DFT results

Calculations on KPbBiTeO6 (No. 148) with r²SCAN yield a net moment of 0.0 μB per atom.